m-Hf0.5Zr0.5O2 (111) slab in vacuum (P21/c, 6 cation layers), Hf and Zr in alternate planes, bare, doped with 1 La for Hf and 1 interstitial H per 49 Å² cell, dopants in the outermost cation layer
functional: r2SCAN+rVV10
remark: this method missed its lab check
energy of segregation from the slab's innermost layers (negative when energetically favourable): -2.783 eV per La

vacuum-separated ZrO2 (001) slab containing 6 cation planes and constructed from the non-centrosymmetric orthorhombic structure (space group Pca2_1), polar axis c, 1×2 cell, 2 OH⁻ on the positive face and 2 H⁺ on the negative face, doped with 1 La for Zr plus 1 interstitial H per 53 Å² cell, dopants in the outermost cation layer at the negative face
functional: PBEsol on r2SCAN+rVV10 geometries
remark: the same calculation in r2SCAN+rVV10 missed its lab check; includes a rearrangement of a face with the dopants in the middle
energy of segregation from the slab's innermost layers (negative when energetically favourable): -1.622 eV per La